Crystal & System & Theory & Remark & Nuclear contribution to the stopping cross section at 174 eV [eV Å²] & Nuclear contribution to the stopping cross section at 521 eV [eV Å²] & Nuclear contribution to the stopping cross section at 1738 eV [eV Å²] & Nuclear contribution to the stopping cross section at 5214 eV [eV Å²] \\
\hline
pair of neutral Sr and Sn atoms in vacuum & classical trajectories on the repulsive branch of the lowest potential curve found, Sr impinging on stationary Sn, laboratory impact energy & scalar-relativistic r2SCAN & not checked against measurements & 458 & 843 & 1560 & 2460 \\